DFT results

Within r2SCAN molecular dynamics, one impact of a neutral 25 eV Ar atom on bare monoclinic HfO2(-111) (incident along the normal, on a line that passes 0.83 Å from O 1.0 Å below the top and 1.46 Å from Hf 1.5 Å below the top, slab at 0 K) (remark: one trajectory, not a mean) is found to have a kinetic energy of the remaining atoms at the end of the simulation (229 fs) of 8.90 eV, a ΔE_pot(t_end = 229 fs) of 11.04 eV and a cumulative energy removed by heat-bath damping at the end of the run (t = 229 fs) of 3.38 eV.
Within ωB97M-V//ωB97X-D3(BJ), gaseous RhF(OH)⁺ (triplet, cation of: fluoro(hydroxo)rhodium) is found to have an electronic spin-state splitting E_quintet − E_triplet of 0.41 eV.
An O atom (bonded to 1 Ga and 3 Zn; 2.88 Å from the defect) at an O vacancy holding one H (charge -1; as H on metal; the missing O was bonded to 1 In and 2 Zn; nearest metals Zn at 1.9 Å, Zn at 2.3 Å, Zn at 2.9 Å, In at 2.9 Å and Zn at 3.3 Å) in amorphous In-Ga-Zn oxide (In:Ga:Zn = 1:1:2) was studied in r2SCAN meta-GGA (remark: such values missed their lab check; a learned potential made the glass; it may ionize in a larger cell; metals trap two of the electrons, and in HSE06 such forms are almost never as stable as charge +1; includes a lasting rearrangement of the glass), where its ¹⁷O C_Q equals -2.51 MHz and its EFG tensor asymmetry equals 0.72.
Within B3LYP-D4/C-PCM with no outer waters, the neutral complex [MnO₃(OH)] in water (tetrahedrally coordinated, S = 0 state) is found to have a d(O–H) of the most positively charged hydrogen of 0.980 Å, an E_ZPE of 61.6 kJ mol⁻¹ and a manganese coordination number (CN) of 4.
The reaction MoF6 → MoF5* + F* at a full inhibitor layer of aniline (bound by aniline → C6H6N* + ½ H2; 4.5 per nm²), less one molecule per cell, on bare TiN(100) (1.78 nm² cell, gas at 10 Pa) was studied in transition-state theory on optB88-vdW//r2SCAN+rVV10 (remark: not checked against measurements; from a constrained structure, not a true saddle; the adsorbed precursor is ionized, so this holds only at about one per cell; the rate leaves out the wait in a deeper state, so may be far too fast; the top may be a constrained point on the way into the layer; with estimated vibrations), where its log10 of the net rate per site in s⁻¹ at 250 °C, for this reaction in the absence of competing ones equals 4.2, its log10 of the net rate per site in s⁻¹ at 400 °C, for this reaction in the absence of competing ones equals 4.1 and its log10 of the net rate per site in s⁻¹ at 550 °C, for this reaction in the absence of competing ones equals 4.1.
Within r2SCAN ΔSCF, a hydroxyl's O at an O vacancy holding two H (charge +2) in amorphous In-Ga-Zn oxide (In:Ga:Zn = 1:3:6) (remark: a learned potential made the glass; some sites aren't minima in HSE06; some sites include a lasting rearrangement of the glass) is found to have a 1σ spread of the O 1s core-level binding-energy shift over 4 sites of 0.39 eV.
Within r2SCAN meta-GGA, an O atom (bonded to 1 In, 1 Ga and 1 Zn; 3.92 Å from the defect) at an O vacancy (charge 0; the missing O was bonded to 3 In and 1 Ga; nearest metals In at 1.5 Å, In at 1.9 Å, Ga at 2.4 Å, In at 2.8 Å and Zn at 3.2 Å) in amorphous phase of In-Ga-Zn-O with 2:1:1 cation stoichiometry (remark: such values missed their lab check; a learned potential made the glass; includes a lasting rearrangement of the glass) is found to have a ¹⁷O C_Q of 3.64 MHz and an EFG tensor asymmetry of 0.22.
H at an interstitial site in low-density amorphous InGaZnO₄, ρ = 4.75 g cm⁻³ (average over sites) was studied in HSE06 (relaxed in HSE06) (remark: a learned potential made the glass; not checked against measurements), where its minimum single-hop proton migration barrier to another O, q = +1 equals 0.77 eV.